DFT results

quartz (O2Si) (P3221, trigonal), C-Ga pair (C_O–Ga_Si), charge -1, spin 1, about C1 symmetry, nucleus: O with 1 Si at 1.57 Å and 1 Ga at 1.82 Å, 2.97 Å from the atom with the most spin by HSE => ¹⁷O A-tensor eigenvalue of smallest magnitude -9.41 MHz, intermediate-magnitude principal value of the ¹⁷O hyperfine tensor -9.89 MHz, largest-magnitude principal value of the ¹⁷O hyperfine tensor -14.3 MHz, core-polarization contribution to the ¹⁷O isotropic hyperfine coupling constant 1.07 MHz
monoclinic HfO2, Co atom occupying a Hf lattice site, charge -2, spin 3/2, about C1 symmetry, nucleus: O with 3 Hf at 2.09 to 2.20 Å and 1 Co at 2.27 Å, 2.27 Å from the atom with the most spin by HSE => ¹⁷O A-tensor eigenvalue of smallest magnitude -6.09 MHz, intermediate-magnitude principal value of the ¹⁷O hyperfine tensor -6.24 MHz, largest-magnitude principal value of the ¹⁷O hyperfine tensor -13.1 MHz, core-polarization contribution to the ¹⁷O isotropic hyperfine coupling constant 1.20 MHz